DFT results

When ordered In0.25Ga0.75N (Cm) is calculated with PET-OMAD-S (machine-learned potential), the longitudinal sound velocity v_l (polycrystalline) is 6.549 km/s, the speed of sound (shear waves, polycrystal) is 3.565 km/s and the elastic Debye temperature θ_D is 511.8 K.

When PtRh2 (Cmcm) is calculated with DFT (PBEsol), the longitudinal sound velocity v_l (polycrystalline) is 5.188 km/s, the speed of sound (shear waves, polycrystal) is 2.526 km/s and the elastic Debye temperature θ_D is 350.0 K.

When Mo2Ru4Si3Ti3 (I4/mmm) is calculated with DFT (PBEsol), the longitudinal sound velocity v_l (polycrystalline) is 6.751 km/s, the speed of sound (shear waves, polycrystal) is 3.500 km/s and the elastic Debye temperature θ_D is 489.1 K.

When AgAuCuTe4V (P222) is calculated with DFT (PBEsol), the longitudinal sound velocity v_l (polycrystalline) is 2.591 km/s, the speed of sound (shear waves, polycrystal) is 1.411 km/s and the elastic Debye temperature θ_D is 154.4 K.

We ran HSE06 hybrid DFT on Mg2Cd2Zn2Se3S3 (P1) and found that its longitudinal sound velocity v_l (polycrystalline) is 4.558 km/s, its speed of sound (shear waves, polycrystal) is 2.274 km/s and its elastic Debye temperature θ_D is 262.2 K.

When K2ZrTaO6 (Fm-3m) is calculated with SevenNet-l3i5 (machine-learned potential), the longitudinal sound velocity v_l (polycrystalline) is 6.965 km/s, the speed of sound (shear waves, polycrystal) is 3.725 km/s and the elastic Debye temperature θ_D is 512.6 K.

When Ir2Te4Zn (Fd-3m) is calculated with PET-OMAD-S (machine-learned potential), the longitudinal sound velocity v_l (polycrystalline) is 3.525 km/s, the speed of sound (shear waves, polycrystal) is 1.752 km/s and the elastic Debye temperature θ_D is 199.8 K.

When B2Co3In2 (Cmmm) is calculated with DFT (PBEsol), the longitudinal sound velocity v_l (polycrystalline) is 5.374 km/s, the speed of sound (shear waves, polycrystal) is 2.655 km/s and the elastic Debye temperature θ_D is 394.2 K.

When ordered Ba0.5Sr0.5Si4O9 (P312) is calculated with DFT (PBEsol), the longitudinal sound velocity v_l (polycrystalline) is 8.100 km/s, the speed of sound (shear waves, polycrystal) is 4.510 km/s and the elastic Debye temperature θ_D is 650.9 K.

When ordered Sr1.5Ca0.5Pt3Zn (R3m) is calculated with DFT (PBEsol), the longitudinal sound velocity v_l (polycrystalline) is 3.925 km/s, the speed of sound (shear waves, polycrystal) is 2.044 km/s and the elastic Debye temperature θ_D is 255.2 K.

We ran DFT (PBEsol) on ordered Ta0.5Nb0.5Pd2 (Pmmm) and found that its longitudinal sound velocity v_l (polycrystalline) is 5.186 km/s, its speed of sound (shear waves, polycrystal) is 2.601 km/s and its elastic Debye temperature θ_D is 350.2 K.

When Ge4OS7 (P1) is calculated with HSE06 hybrid DFT, the longitudinal sound velocity v_l (polycrystalline) is 3.752 km/s, the speed of sound (shear waves, polycrystal) is 2.354 km/s and the elastic Debye temperature θ_D is 268.9 K.

We ran DFT (PBEsol) on InGa2Al2Sb5 (Imm2) and found that its longitudinal sound velocity v_l (polycrystalline) is 4.153 km/s, its speed of sound (shear waves, polycrystal) is 2.339 km/s and its elastic Debye temperature θ_D is 249.4 K.

We ran HSE06 hybrid DFT on Cr3MoNb2 (R-3m) and found that its longitudinal sound velocity v_l (polycrystalline) is 6.158 km/s, its speed of sound (shear waves, polycrystal) is 2.426 km/s and its elastic Debye temperature θ_D is 336.5 K.

When HfNiTi (Fmmm) is calculated with DFT (PBEsol), the longitudinal sound velocity v_l (polycrystalline) is 4.235 km/s, the speed of sound (shear waves, polycrystal) is 1.569 km/s and the elastic Debye temperature θ_D is 211.2 K.

We ran HSE03 on AgIn2Sc (Fm-3m) and found that its longitudinal sound velocity v_l (polycrystalline) is 3.495 km/s, its speed of sound (shear waves, polycrystal) is 1.595 km/s and its elastic Debye temperature θ_D is 192.4 K.

When cubic perovskite cesium magnesium chloride (Pm-3m) is calculated with PET-OMAD-S (machine-learned potential), the longitudinal sound velocity v_l (polycrystalline) is 4.289 km/s, the speed of sound (shear waves, polycrystal) is 2.501 km/s and the elastic Debye temperature θ_D is 281.0 K.

We ran DFT (PBEsol) on MnRu2V (P4/mmm) and found that its longitudinal sound velocity v_l (polycrystalline) is 6.455 km/s, its speed of sound (shear waves, polycrystal) is 3.411 km/s and its elastic Debye temperature θ_D is 483.1 K.

When Al4Ru2Sc3Ti3 (I4/mmm) is calculated with DFT (PBEsol), the longitudinal sound velocity v_l (polycrystalline) is 6.170 km/s, the speed of sound (shear waves, polycrystal) is 3.233 km/s and the elastic Debye temperature θ_D is 423.9 K.

When ordered Mg0.5Cd0.25Hg0.25Se (I-4) is calculated with DFT (PBEsol), the longitudinal sound velocity v_l (polycrystalline) is 3.649 km/s, the speed of sound (shear waves, polycrystal) is 1.688 km/s and the elastic Debye temperature θ_D is 188.1 K.

We ran HSE06 hybrid DFT on C3InLuN6 (R3) and found that its longitudinal sound velocity v_l (polycrystalline) is 4.816 km/s, its speed of sound (shear waves, polycrystal) is 2.534 km/s and its elastic Debye temperature θ_D is 343.6 K.

We ran DFT (PBEsol) on Cu3HfS3Se (R3m) and found that its longitudinal sound velocity v_l (polycrystalline) is 3.365 km/s, its speed of sound (shear waves, polycrystal) is 1.845 km/s and its elastic Debye temperature θ_D is 223.1 K.

We ran PET-OMAD-S (machine-learned potential) on AuInSn (F-43m) and found that its longitudinal sound velocity v_l (polycrystalline) is 2.782 km/s, its speed of sound (shear waves, polycrystal) is 0.850 km/s and its elastic Debye temperature θ_D is 100.0 K.

When La5Si (Cmmm) is calculated with DFT (PBEsol), the longitudinal sound velocity v_l (polycrystalline) is 3.145 km/s, the speed of sound (shear waves, polycrystal) is 1.763 km/s and the elastic Debye temperature θ_D is 189.2 K.